DFT results

## CrMo₃Ru₂ (R3̄m, No. 166)
r²SCAN+SOC results
remark: doubtful
mean density of states in a window of roughly ±0.2 eV centred on EF: 0.631 states/eV per atom

## Ca₂AgAuO₄ (C2/m, No. 12)
DFT-PBEsol results
average distance from the Ca site to its 6 nearest neighbors: 2.414 Å